Simulation summary

Q: What does an independent-particle absorption spectrum (r²SCAN+rVV10, shifted to HSE06's gap) give for KB5C in Pnma?
A: The independent-particle electronic dielectric constant is 5.95, the independent-particle birefringence Δn in the long-wavelength limit is 0.038, the long-wavelength refractive index (IPA) is 2.44, the spread in the absorption edge across light polarizations is 1.26 eV and the computed optical absorption edge minus bandgap is 1.48 eV.

Q: What does r²SCAN+rVV10 with independent particles and HSE06's gap give for chalcopyrite AlAgTe2?
A: The independent-particle electronic dielectric constant is 7.42, the spread in the absorption edge across light polarizations is 0.18 eV and the optical absorption coefficient α at 589 nm is 0.00 per μm.

Task: estimate the r²SCAN+rVV10 with independent particles and G0W0's gap result for cubic SnZr in F-43m, cubic.
Answer: independent-particle electronic dielectric constant 19.54, spread in the absorption edge across light polarizations 0.00 eV, theoretical maximum solar cell efficiency for a film 500 nm thick 15.1 % and optical absorption coefficient α at 1064 nm 10.65 per μm

Q: What does r²SCAN+rVV10 with independent particles and HSE06's gap give for tetragonal GaCuGeTe4 in I-4, tetragonal?
A: The independent-particle electronic dielectric constant is 11.49, the spread in the absorption edge across light polarizations is 0.04 eV and the optical absorption coefficient α at 589 nm is 26.64 per μm.

Task: estimate the r²SCAN with independent particles and HSE06's gap result for monoclinic Zn2MoO7Te in P2_1, monoclinic.
Answer: independent-particle electronic dielectric constant 4.00, reciprocal dispersive power 26.8, spread in the absorption edge across light polarizations 0.09 eV and optical absorption coefficient α at 589 nm 0.00 per μm

Q: What does r²SCAN+rVV10 with independent particles and HSE06's gap give for Re2Se3S in P-1 (gap: HSE06, wavelength: 589, thickness: 500)?
A: The independent-particle electronic dielectric constant is 11.88.

Task: estimate the r²SCAN+rVV10 with independent particles and r²SCAN+rVV10's gap result for orthorhombic SnHfTe4 in Cmc2_1, orthorhombic.
Answer: independent-particle electronic dielectric constant 14.08 and spread in the absorption edge across light polarizations 0.23 eV

Task: estimate the an independent-particle absorption spectrum (r²SCAN, shifted to HSE06's gap) result for RaHfS3 in P63/mmc.
Answer: independent-particle electronic dielectric constant 6.92, independent-particle birefringence Δn in the long-wavelength limit 0.263, long-wavelength refractive index (IPA) 2.63, spread in the absorption edge across light polarizations 0.49 eV and computed optical absorption edge minus bandgap 0.12 eV